* SrTa2S5O (#8): HSE calculated E_g 2.11 eV
* Sr2CaAl (#123): GGA-PBEsol Debye temperature from elastic constants 226.0 K
* Nb8Ag (I4/mmm), +1% biaxial strain in the (001) plane: r²SCAN lowest optical-branch frequency at the BZ center (negative for an imaginary mode) 99.49 1/cm
* Al4NPAs2 (#115): GFN1-xTB (tight binding) Voigt–Reuss–Hill shear modulus 27.90 GPa, Hill-averaged Young's modulus 73.53 GPa, elastic stiffness c11 129.5 GPa, elastic stiffness c12 38.14 GPa, elastic stiffness c13 50.25 GPa, elastic stiffness c33 80.28 GPa
* Nb2CrRu (Fm-3m): r²SCAN unit cell dimension a 6.248 Å, calculated density 9.229 g/cm^3, average nearest-neighbor distance ⟨d_NN⟩ 2.705 Å
* ScInSe2 (#166): GGA-PBEsol (remark: without LO-TO splitting) ω_max(Γ) 272 1/cm
* Cd3ZnS2Te2 (P3m1), at 4.5 GPa: r²SCAN (remark: without LO-TO splitting) ω_max(Γ) 332 1/cm
* Mo3AlGa2Sb3 (#42), -2.4% (100) biaxial strain: GGA-PBEsol electronic density of states near the Fermi level (within about 0.2 eV) 0.132 states/eV per atom, elastic strain energy 24.84 meV atom⁻¹, average in-plane stress (tensile positive) -10.47 GPa
* SnHfSSe3 (#8): r2SCAN+D3(BJ) calculated E_g 0.61 eV
* Laves phase CsBi2 (#227): DFT-LDA calculated E_g 0.00 eV [measured: band gap 0 eV (a metal, no gap)]
* tetragonal perovskite lead titanate: HSE calculated E_g 3.21 eV
* TiP2O6F2 (#164), -0.75% (0001) biaxial strain: HSE06+D3 calculated E_g 4.18 eV
* BaZn2PtAu (#107): MACE-MPA-0 (machine-learned potential) B_0 65 GPa
* Pd3Nb2O8 (#2): BEEF-vdW (remark: doubtful) orientationally averaged effective hole mass (harmonic average) 1.689 mₑ
* MgSnO2 (I4mm): HSE06+D3 V/N 16.7 Å³/atom
* MgGeSbAsO8 (Cm): r²SCAN (remark: doubtful) orientationally averaged effective hole mass (harmonic average) 1.714 mₑ